We ran r2SCAN on Be(Al)-H(i) in AlAs (charge 0, atom: As with 1 H at 1.53 Å and 3 Al at 2.47 Å, 1.5 Å from the defect) and found that its net Bader charge on As in the ground state is -1.12 e and its Bader charge difference Δq of As (defective minus pristine crystal) is 0.87 e. When a surface As atom (bonded to 2 Ga, and to O of the adsorbate; 0.1 Å above the adsorbate-free surface's top heavy atom) beside reacted H2O2 (split into H2O (on Ga) and O (on As and Ga)) on clean (110)-oriented GaAs surface (coverage 0.74 per nm²) is calculated with r2SCAN on r2SCAN+rVV10 geometries (remark: other products may be lower), the net Bader charge of the arsenic atom in the ground state is 0.10 e and the Bader charge of As with the core hole (hole charge included) is 0.05 e. When cleavage through a sheet of As on Ru sites in the (0001) plane of Ru (P63/mmc) (3.95 As per nm² or 1 per 4 primitive cells of the plane, neutral cell, cut between atomic planes 2.13 Å apart, with As on the relaxed surface after cleaving) is calculated with r2SCAN (remark: r2SCAN probably overstates the clean faces' magnetism), the net Bader charge of arsenic is -0.12 e, the shortest arsenic-ruthenium distance is 2.556 Å and the height of arsenic relative to the outermost substrate atom is 0.13 Å. When Te(As)-V(As) in CuAu-I ordered In0.5Ga0.5As (P-4m2, No. 115) (In and Ga in alternate (001) planes (the real alloy is mostly random), charge +2, atom: As with 2 Ga at 2.41 to 2.49 Å and 2 In at 2.64 to 2.67 Å, 4.0 Å from the defect) is calculated with r2SCAN, the net Bader charge on As in the ground state is -0.68 e and the Bader charge difference Δq of As (defective minus pristine crystal) is 0.01 e.